| crystal | symmetry | functional | result |
|---|---|---|---|
| HfO₆PdSr₂ | Fm-3m, no. 225 | r2SCAN shifted to the HSE06 gap | long-wavelength refractive index 2.23; electronic dielectric constant 4.99; refractive index at 589 nm 2.33; Abbe no. 17; photon energy hν at the 1 per micron onset of direct absorption 3.42 eV; theoretical absorption onset relative to the band gap 0.19 eV |
| BiF₈NaZn₂ | Cmmm, no. 65 | r2SCAN shifted to the HSE06 gap | long-wavelength refractive index 1.58; electronic dielectric constant 2.49; refractive index at 589 nm 1.60; static electronic birefringence 0.028; birefringence Δn at 589 nm 0.028; Abbe no. 44 |
| KCaTmBr6 | P-31c | r2SCAN+rVV10 shifted to the HSE06 gap | long-wavelength refractive index 1.74; electronic dielectric constant 3.02; refractive index at 589 nm 1.77; static electronic birefringence 0.011; birefringence Δn at 589 nm 0.012; Abbe no. 34 |
| AgBi₃O₁₀P₂ | P1, no. 1 | r2SCAN shifted to the HSE06 gap | long-wavelength refractive index 2.02; electronic dielectric constant 4.08; refractive index at 589 nm 2.07; static electronic birefringence 0.062; birefringence Δn at 589 nm 0.075; Abbe no. 28 |
| Al₂Br₈CsRb | R-3, no. 148 | r2SCAN+rVV10 shifted to the HSE06 gap | long-wavelength refractive index 1.70; electronic dielectric constant 2.88; refractive index at 589 nm 1.72; static electronic birefringence 0.002; birefringence Δn at 589 nm 0.002; Abbe no. 39 |
| Li₃O₁₀P₂V₂ | P-1, no. 2 | r2SCAN+U shifted to the HSE06 gap | long-wavelength refractive index 1.97; electronic dielectric constant 3.88; refractive index at 589 nm 2.29; static electronic birefringence 0.516; birefringence Δn at 589 nm 1.181; photon energy hν at the 1 per micron onset of direct absorption 2.34 eV |
| MnPdCl6 | P-31m | r2SCAN+U+rVV10 shifted to the HSE06 gap | long-wavelength refractive index 2.20; electronic dielectric constant 4.86; refractive index at 589 nm 2.30; static electronic birefringence 0.112; birefringence Δn at 589 nm 0.055; photon energy hν at the 1 per micron onset of direct absorption 1.85 eV |
| Al₆Cd₄O₁₂Te | I-43m, no. 217 | r2SCAN shifted to the HSE06 gap | long-wavelength refractive index 1.80; electronic dielectric constant 3.23; refractive index at 589 nm 1.84; Abbe no. 24; photon energy hν at the 1 per micron onset of direct absorption 3.90 eV; theoretical absorption onset relative to the band gap 0.03 eV |
| AlAs₃Sr₃ | Pnma, no. 62 | r2SCAN+rVV10 shifted to the HSE06 gap | long-wavelength refractive index 2.87; electronic dielectric constant 8.21; refractive index at 589 nm 3.31; static electronic birefringence 0.072; birefringence Δn at 589 nm 0.097; photon energy hν at the 1 per micron onset of direct absorption 1.49 eV |
| Li₂O₁₅U₃V₂ | I4₁/amd, no. 141 | r2SCAN shifted to the HSE06 gap + spin-orbit coupling | long-wavelength refractive index 1.94; electronic dielectric constant 3.77; refractive index at 589 nm 2.00; static electronic birefringence 0.082; birefringence Δn at 589 nm 0.093; Abbe no. 24 |
| Cs₂Li₂P₂S₆ | C2/m, no. 12 | r2SCAN+rVV10 shifted to the HSE06 gap | long-wavelength refractive index 1.99; electronic dielectric constant 3.98; refractive index at 589 nm 2.06; static electronic birefringence 0.101; birefringence Δn at 589 nm 0.109; Abbe no. 21 |
| Hg(PF6)I | P1 | r2SCAN+rVV10 shifted to the HSE06 gap | long-wavelength refractive index 1.84; electronic dielectric constant 3.38; refractive index at 589 nm 1.94; static electronic birefringence 0.624; birefringence Δn at 589 nm 0.828; photon energy hν at the 1 per micron onset of direct absorption 3.42 eV |